First-principles data

Task: estimate the PET-OMat-S (machine-learned potential) result for the (101) facet of Ti5Sb3 in I4/mcm, #140 (4.8 Å film).
Answer: γ_surf 0.8 J/m^2

Task: estimate the DFT (LDA) result for the (110) facet of Mg2Sc3Cu in P4/mmm, #123 (4.6 Å film) (remark: doubtful: it includes the strain energy of another functional's geometry).
Answer: γ_surf 1.2 J/m^2

Q: What does DFT (r2SCAN) give for the (001) facet of CoPt2 in I41/amd, #141 (5.7 Å film)?
A: The γ_surf is 2.3 J/m^2.

Task: estimate the MS-PBEl result for the (001) surface of SnTe3 in P4/nmm (12.9 Å film) (remark: doubtful: it includes the strain energy of another functional's geometry).
Answer: γ_surf 0.0 J/m^2

Q: What does DFT (PBEsol) give for the (001) facet of RuAl3 in P42/mnm, #136 (9.8 Å film)?
A: The γ_surf is 2.2 J/m^2.

Q: What does hybrid DFT (HSE06) give for the (100) surface of SrMg4Ga2 in Cmmm (11.3 Å film) (remark: doubtful: it includes the strain energy of another functional's geometry)?
A: The γ_surf is 0.9 J/m^2.

Q: What does DFT (r2SCAN) give for the (11-20) surface of LiAuH2 in R-3m (4.7 Å film)?
A: The γ_surf is 0.4 J/m^2.

Q: What does DFT (PBEsol) give for the (100) surface of Cs2RbMnO4 in Imm2 (6.3 Å film)?
A: The γ_surf is 0.3 J/m^2.